Computed values

Compound & Case & Functional & Remark & Result \\
\hline
tetragonal HfO2:Ce (P42/nmc, Ce at 6.25% of cations) & ε_xx = ε_yy = -2% referred to the polar phase's (001) plane, this phase's own lowest-energy orientation, one SQS realization, Hf30Ce2O64 & PBEsol & not checked against measurements & shortest lattice parameter of the pseudocubic cell 4.944 Å; second-longest pseudocubic lattice parameter 5.142 Å; longest pseudocubic lattice constant 5.199 Å \\
SiF3I(a) → SiF2I(a) + F(a) on the Si-terminated (111) face of TiSi2, Strukturbericht C54 & - & RPBE//rev-vdW-DF2 & a lower path, on which other bonds change too, may exist; only an estimate, as no saddle converged & energy of the activated complex relative to the reactant in the gas phase 1.09 eV \\